Compound & Case & Method & Remark & Longitudinal sound speed along c at open circuit [km/s] \\
\hline
wurtzite ZnO with Mg on 33.3% of the cation sites & (0001) film at 0% biaxial strain, one quasi-random Zn32Mg16O48 cell & DFT-LDA & not checked against measurements & 6.89 \\